Simulation summary

FrKBrCl in P2/m, no. 10 was studied in mBEEF (remark: doubtful), where its hole mass (harmonic mean over directions) equals 1.811 m_e.
Within GGA-PBEsol, Ta2WTiC4 in Cmmm, no. 65 is found to have a volume of 10.5 Å³/atom.
Within HSE, Ca2BiSbO6 in R-3, no. 148 is found to have a density of 5.996 g/cm³, a mean distance to the nearest neighbour of 2.093 Å, a lattice constant a of 5.860 Å, a lattice constant c of 14.16 Å and a mean distance from the Ca site to its 3 nearest neighbours of 2.314 Å.
Within GGA-PBEsol, AlNb2MoW2 in C2/m, no. 12 is found to have a density of 11.68 g/cm³, a mean distance to the nearest neighbour of 2.722 Å, a lattice constant a of 8.788 Å, a lattice constant b of 6.577 Å, a lattice constant c of 7.009 Å and a β of the conventional cell of 108.3 °.
Within PET-OMAD-S (machine-learned potential), In3AlAs2Sb2 in P3m1, no. 156 (-2% uniaxial strain parallel to [0001]) is found to have a lowest optical phonon at the zone centre (negative if imaginary) of 25.68 cm⁻¹.
Within HSE, Ni6FeSb in Cmmm, no. 65 (remark: doubtful) is found to have a lowest optical phonon at the zone centre (negative if imaginary) of 99.04 cm⁻¹.
Within GGA-PBEsol, Mg3CdSe4 in P-43m, no. 215 is found to have a computed band gap of 1.93 eV.
CrB-type NiB was studied in GGA-PBEsol, where its bulk modulus equals 283 GPa.
Ni5Ag in P4/mmm, no. 123 was studied in EAM (force field), where its bulk modulus equals 132 GPa.
Within GGA-PBEsol, BaPdCuGa in R3m, no. 160 (under biaxial strain of -3% in the (0001) plane) is found to have a density of states within about 0.2 eV of the Fermi level of 0.618 states/eV per atom, a mean Fermi velocity of 5.160 10⁵ m/s and a mean in-plane stress, positive in tension of -4.387 GPa.
Within MACE-MPA-0 (machine-learned potential), MoNi2 in P6/mmm is found to have a bulk modulus of 260 GPa.
ScTi2N in Cmmm was studied in GGA-PBEsol, where its Poisson's ratio (Hill average) equals 0.258, its longitudinal speed of sound in a polycrystal equals 7.106 km/s, its transverse speed of sound in a polycrystal equals 4.058 km/s and its elastic Debye temperature equals 548.2 K.
Within PBEsol+DMFT, Ir2CoGa in P4/mmm, no. 123 (remark: not the ground state) is found to have a largest lasting moment of a d shell in the paramagnet of 1.056 μB, a largest instantaneous moment of a d shell of 1.688 μB and a mass enhancement of the quasiparticles of 2.265.
Within GGA-PBEsol, PtZnSi4N4 in P42/mcm, no. 132 is found to have a lowest optical phonon at the zone centre (negative if imaginary) of -28.40 cm⁻¹, a mean electronic relative permittivity of 4.848 and a long-wavelength refractive index (mean over directions) of 2.202.
AlSe in C2/m, no. 12 was studied in HSE06+D3(BJ), where its computed smallest direct gap equals 2.856 eV.
Nb3Te in Pm-3n was studied in LDA, where its formation energy equals -0.22 eV/atom.